First-principles data

O₄PbRb₂Zn in No. 82 by r2SCAN -> effective mass of conduction electrons within the a–b plane 0.46 m_0, me*[001] 0.38 m_0
Br₃Mo in No. 193 by r2SCAN+U+rVV10 -> 4d orbital population per Mo atom (occupied states) 4.7, occupied Mo 4d band center relative to the valence band maximum -2.49 eV, 4p orbital population per Br atom (occupied states) 5.3, occupied Br 4p band center relative to the valence band maximum -1.95 eV
Ca2Ni6P5 in I4/mmm by r2SCAN -> Ca 3d contribution to N(EF) in states per eV per Ca atom 0.26, Ni 3d contribution to N(EF) in states per eV per Ni atom 0.69, P 3p contribution to N(EF) in states per eV per P atom 0.33
CaNa₄Si₂Te₆ in No. 5 by r2SCAN+rVV10 -> ΔEf -0.93 eV atom⁻¹
AuCaSi in No. 194 by r2SCAN -> total spin mag. moment incl. SO coupling 0.33 μB per formula unit
AlSb₄Sr₄ in No. 137 by r2SCAN+rVV10 (remark: metallic, and in good metals electrons carry most of the heat) -> bulk-to-shear modulus ratio 2.19, longitudinal sound velocity 3.64 km s⁻¹, transverse speed of sound 1.94 km s⁻¹, average acoustic velocity 2.17 km s⁻¹, Debye temperature (ΘD) 198 K, minimal lattice thermal conductivity (k_min) 0.39 W/(m·K)
Fe₄Pt₅Rh₄ in No. 87 by r2SCAN -> electronic DOS at the Fermi energy 0.77 per eV per atom
F₁₀HPPb₂ in No. 2 by r2SCAN shifted to the HSE06 gap + spin-orbit coupling -> n(589 nm) at 33° from the b axis 1.63, principal refractive index at 589 nm (axis inclined 54° to c) 1.65, principal refractive index at 589 nm (33° from a) 1.67
Co₂Zn in No. 12 by r2SCAN -> mean atoms-in-molecules (AIM) basin volume for Co 11.4 Å³, mean atoms-in-molecules (AIM) basin volume for Zn 11.6 Å³
Au₆Ca₃Ge₄Mg in No. 44 by r2SCAN -> interband contribution to ε2 at 0.5 eV 43, interband contribution to ε2 at 0.75 eV 33, interband contribution to ε2 at 1 eV 26, interband contribution to ε2 at 1.25 eV 22, interband contribution to ε2 at 1.5 eV 21, interband contribution to ε2 at 2 eV 19
La₅S₄Sb in No. 71 by r2SCAN+rVV10 -> ΔEf -2.23 eV atom⁻¹
O₁₃Te₅Y₂ in No. 2 by r2SCAN+rVV10 -> modulus of rigidity (G) 32.4 GPa, Young's modulus 78.9 GPa, Poisson's ratio σ 0.22, mass density 5.64 g cm⁻³, bulk modulus 45.2 GPa, universal anisotropy index (5G_V/GR + KV/KR − 6) 0.89
SiO2 in C2/c by HSE06 -> calculated E_gap 7.43 eV; vs experimental value: SiO2 (phase not stated): band gap = 9.0 eV (indirect)
Ag2Cr3TaS8 in R-3m by r2SCAN -> density of states effective mass for electrons 0.41 m_0, Nc at 300 K 6.5e+18 cm^-3, ΔE to next CB (same spin) 0.08 eV, hole effective mass mp* 0.46 m_0, DOS effective mass m*_DOS (holes) 0.46 m_0, effective density of states in the valence band at 300 K 7.9e+18 cm^-3
FeHf₂ in No. 227 by r2SCAN -> Hf 5d contribution to N(EF) in states per eV per Hf atom 0.52, Fe 3d contribution to N(EF) in states per eV per Fe atom 0.52
C₁₃H₁₃ClN₄O in No. 2 by r2SCAN+rVV10 -> mean Bader charge on carbon atoms 0.39 e, mean Bader charge on hydrogen atoms 0.12 e, mean Bader charge on oxygen atoms -1.20 e, mean Bader charge on nitrogen atoms -1.30 e, mean Bader charge on chlorine atoms -0.22 e